First-principles data

Formula  Theory  Result
Σ19(331) grain boundary in Rh, second form, with O for its tight atom  DFT (r2SCAN)  segregation energy per defect -1.35 eV; boundary energy 0.0300 J/m²; excess volume 0.710 Å
S for Si in plane 1 (site 1, with 1 Hf and 4 Si as neighbours) at a contact of amorphous Hf0.50Si0.50 on Si, sample 4  DFT (r2SCAN)  volume added by the dopant 4.77 Å³; energy left once the dopant is taken out 0.24 eV; volume change left once the dopant is taken out, in size 1.3 Å³
Si diffusion at the SiO2/Si(001) interface via the O–Si⁴⁺–O path (model A, hop around site 16, ∠Si–O–Si = 140° and 162°)  HSE06 (CP2K, on relaxed structures)  formation energy relative to the atom in crystalline Si 2.72 eV; energy change in the hop 1.14 eV
O-doped Ru (20-23) GB (interstitial site 3)  r2SCAN (our DFT code, on a learned potential's structure, mesh ang: 32)  segregation energy per defect -1.01 eV
Σ13(134) Mo grain boundary with O at interstitial site 3, O substituted at the loose site and a vacancy at the tight site  PET-MAD (a learned potential)  segregation energy per defect -1.76 eV; boundary energy 0.0700 J/m²; excess volume 1.73 Å
a Σ5(310) grain boundary in Mo with C in hole 1 and S for its roomy atom and S for its tight atom, in a 3-fold cell  r2SCAN (our DFT code, on a learned potential's structure)  specific resistance 1.134 fΩ m²
a Σ13(320) grain boundary in Ir with Cl for its roomy atom  r2SCAN (VASP, on a learned potential's structure, cutoff ev: 450, mesh ang: 32)  segregation energy per defect -3.33 eV
oxygen on V(110)  HSE06 (VASP, free layers: 2, layers: 4)  O adsorption energy at 1/4 ML -5.39 eV; change in work function at 1/4 ML -0.36 eV
S-doped Ru (10-13) GB (interstitial site 1)  LDA (Quantum ESPRESSO, on a learned potential's structure)  segregation energy per defect -0.84 eV; boundary energy 0.27 J/m²
oxidative addition of the H3C–GeH3 bond to BCl  MP2 (PySCF)  singlet-triplet gap of the attacker 217.95 kJ/mol
Σ11 (113) coincidence site lattice (CSL) boundary in Cu  LDA (CP2K, unrelaxed, basis: double-ζ polarised, mesh ang: 24, reach ang: 12, transmission mesh ang: 130)  specific resistance 0.06 fΩ m²
O–Si(IV)–O hop of copper in the +1 charge state around site 70 in model B of amorphous SiO2 (∠Si–O–Si = 132° and 141°)  HSE06 (VASP, on relaxed structures, arrangements: 3, test path: True)  migration barrier 0 eV
gas-phase HF2Si–OSiF3  MP2 (Psi4, basis: jun-cc-pV(Q+d)Z)  reaction energy with a CF radical -1.249 eV
Σ9(114) grain boundary in Cu with C at interstitial site 1 and substitutional C at the loose site  r2SCAN (our DFT code, on a learned potential's structure)  specific resistance 0.761 fΩ m²
second configuration of the (10-13) grain boundary in ruthenium  LDA (CP2K, unrelaxed, basis: double-ζ polarised, grid ry: 600, mesh ang: 28, reach ang: 12, transmission mesh ang: 130)  specific resistance 0.512 fΩ m²
second variant of the Σ7(123) boundary in iridium with silicon occupying interstice 3  LDA (CP2K, on a learned potential's structure, f shell: True)  specific resistance 0.748 fΩ m²
O-doped Cu Σ11(113) grain boundary (interstitial site 1, 2-fold cell)  r2SCAN (our DFT code, on a learned potential's structure, mesh ang: 28, transmission mesh ang: 130)  specific resistance 0.69 fΩ m²
S hopping along Si²⁺-O-Si⁴⁺ at a Si(001)/SiO2 interface, model A (across 15: Si-O-Si 142°)  HSE06 (VASP, on relaxed structures, arrangements: 3, test path: True)  migration barrier 0.86 eV
P dopant occupying the Ge position surrounded by 6 Ti and 2 Si within amorphous Ti0.50(Si,Ge)0.50 in contact with Si0.5Ge0.5 (site 11 of sample 10)  HSE06 + SOC  segregation energy from the bulk -1.59 eV; shift of the electron barrier -0.01 eV
Si hopping along Al(for Si⁰)-Si¹⁺-O at a Si(110)/SiO2 interface, model E (entry 58: Si-Si 2.35 Å, Si-O-Si 147°)  hybrid DFT (HSE06)  migration barrier 1.76 eV
O/Ni/Co/Ni(111) at +2% strain  the mean of r2SCAN and BEEF-vdW  O adsorption energy at 1/4 ML -2.23 eV; change in work function at 1/4 ML 0.96 eV; energy of swapping the top two layers under oxygen -0.054 eV/atom
+8%-strained iron (110) surface with adsorbed O atoms  BEEF-vdW (Quantum ESPRESSO)  O adsorption energy at 1/4 ML -3.32 eV
Rh Σ11(113) with P_i at GB site 1  r2SCAN (our DFT code, on a learned potential's structure, coarse mesh)  segregation energy per defect -0.91 eV; boundary energy -0.72 J/m²
Σ5(210) boundary in a bicrystal of molybdenum  PET-MAD (a learned potential)  boundary energy 1.943 J/m²; excess volume 0.192 Å